Within r2SCAN, W3Nb (Cmcm, No. 63) is found to have a D_calc of 16.38 g/cm³, an average distance from each atom to its closest neighbor of 2.758 Å, a unit-cell edge length a of 6.400 Å, a lattice parameter b of 9.040 Å, a c of 4.518 Å and an average of the 8 shortest interatomic distances from the W site of 2.767 Å.
Within r2SCAN+SOC, MgZr4Cu (P4/mmm) is found to have an electronic DOS in a window of about ±0.2 eV centered on the Fermi energy of 0.718 states/eV per atom.
Within MACE-MPA-0 (machine-learned potential), LaInSi2 (P-3m1, No. 164) is found to have an E_f of -0.40 eV per atom.
Within r2SCAN, Ta2NbW3 (Cmmm, No. 65) is found to have an electron-phonon coupling constant λ of 0.437 and an electron mean free path λ (300 K) of 10.03 nm.